{"compound": "4H-SiC(0001), with one H on each top Si atom", "system": "etch step (*C)3SiH + HF(g) + HF(g) → (*C)3SiF + HF(g) + H2(g) (HF replacing H, with a second HF as the proton's relay), 0.98 nm² cell", "method": "rev-vdW-DF2//r2SCAN+rVV10", "remark": "not checked against measurements; on the hexagonally stacked one of this polytype's two terraces", "pre-reaction coadsorption energy of the two molecules (negative values indicate binding) [eV]": -0.44, "ΔE (separated reactants → separated products) [eV]": -1.28, "ΔE_rxn from isolated reactants to adsorbed products (before desorption) [eV]": -1.55, "product desorption energy (total for both gas molecules) [eV]": 0.27}
{"compound": "β-Si3N4(0001) with F and NH coverages of 6.0 and 6.0 nm⁻²", "system": "etch step (*N)2(*NH)SiF + HF(g) + HF(g) → (*N)2SiF2···*NH2 + HF(g) (HF adding across the Si-N back bond (to *NH), with a second HF as the proton's relay), cell area 1.50 nm²", "method": "HSE06-D3(BJ)//r2SCAN+rVV10", "remark": "not checked against measurements", "pre-reaction coadsorption energy of the two molecules (negative values indicate binding) [eV]": -0.65, "ΔE (separated reactants → separated products) [eV]": 0.32, "ΔE_rxn from isolated reactants to adsorbed products (before desorption) [eV]": -0.02, "desorption energy of the gas-phase product [eV]": 0.34}
{"compound": "amorphous SiO2 surface bearing 4.1 OH per square nanometre", "system": "etch step (*O)SiF3 + HF(g) + NH3(g) → *OH + NH3(g) + SiF4(g) (HF breaking the last Si-O back bond, with NH3 as the proton's relay; once the site has reacted with 2 HF), four-coordinate silicon site, initial bond distances 1.56, 1.57 and 1.57 Å to fluorine and 1.60 Å to oxygen, 1.45 nm² cell", "method": "ωB97M-V//r2SCAN+rVV10", "remark": "not checked against measurements; one patch of a glass that a learned potential made; one site of one small amorphous model; the surface is metastable, as it has a lower form", "ΔEco-ads of the two molecules prior to reaction (negative means binding) [eV]": -1.23, "ΔE_rxn (separated reactants → separated products) [eV]": -0.16, "energy of reaction from the isolated reactants to the adsorbed products, without desorption [eV]": -1.04, "ΔE_des for both gaseous products [eV]": 0.87}
{"compound": "silicon (100)-(2×1) with a single hydrogen on each dimer atom", "system": "etch step (*Si)2(*SiH)Si(OH) + H2O(g) + H2O(g) → (*Si)(*SiH)Si(OH)2 + *SiH + H2O(g) (H2O breaking the Si-Si back bond, with a second H2O as the proton's relay), 1.18 nm² supercell", "method": "ωB97M-V//r2SCAN+rVV10 with a CCSD(T) cluster correction", "remark": "not checked against measurements", "ΔEco-ads of the two molecules prior to reaction (negative means binding) [eV]": -0.90, "ΔE_rxn (separated reactants → separated products) [eV]": -0.31, "energy of reaction from the isolated reactants to the adsorbed products, without desorption [eV]": -0.72, "E_des of the gaseous product [eV]": 0.41}
{"compound": "(100)-oriented Si0.5Ge0.5 with every surface dimer passivated as Si–OH and Ge–H, on alternate sides of the dimer row", "system": "etch step (*Ge)(*GeH)(*Si)Si(OH) + HF(g) + HF(g) → (*Ge)(*Si)SiF(OH) + *GeH2 + HF(g) (HF breaking the Si-Ge dimer bond, with a second HF as the proton's relay), scission of the 2.46 Å bond at the Si center initially coordinated by one O (1.66 Å), one Si (2.36 Å) and two Ge (2.40, 2.46 Å), 1.22 nm² cell", "method": "rev-vdW-DF2//r2SCAN+rVV10", "remark": "not checked against measurements; one random arrangement of the alloy", "pre-reaction coadsorption energy of the two molecules (negative values indicate binding) [eV]": -1.17, "ΔE (separated reactants → separated products) [eV]": -1.29, "ΔE_rxn (separated reactants → separated products, best site found) [eV]": -1.38, "ΔE_rxn from isolated reactants to adsorbed products (before desorption) [eV]": -1.74, "desorption energy of the gas-phase product [eV]": 0.45}
{"compound": "hydrogen-terminated germanium (110) with one Ge-H bond per top-layer atom", "system": "etch step (*Ge)(*GeH)2GeH + HF(g) + HF(g) → (*Ge)(*GeH)2GeF + HF(g) + H2(g) (HF replacing H, with a second HF as the proton's relay), cell area 1.36 nm²", "method": "r2SCAN+rVV10", "remark": "not checked against measurements", "pre-reaction coadsorption energy of the two molecules (negative values indicate binding) [eV]": -0.53, "ΔE (separated reactants → separated products) [eV]": -0.42, "ΔE_rxn from isolated reactants to adsorbed products (before desorption) [eV]": -0.91, "product desorption energy (total for both gas molecules) [eV]": 0.49}